According to PBE+D3(BJ), TiPtTe4 (P2/m, #10) (at 2 GPa) has a lattice constant a of 5.728 Å, a lattice constant b of 3.881 Å, a lattice constant c of 6.626 Å, a density of 8.494 g/cm³, a mean distance to the nearest neighbour of 2.711 Å and a shortest distance from Pt to its first shell of neighbours of 2.681 Å.